Calculations on a surface N atom (bonded to 4 Ta, and to Al of the adsorbate; 0.2 Å above the adsorbate-free surface's top heavy atom) beside intact adsorbed AlEt3 on bare, distorted (100) surface of cubic TaN (coverage 0.65 per nm²) with r²SCAN+rVV10 (remark: the thin slab distorts; the surface is metastable, as it has a lower form) yield a shortest bond length N-Ta of 2.15 Å, a longest bond length N-Ta of 2.29 Å and a bond length N-Al (to the adsorbate) of 1.89 Å.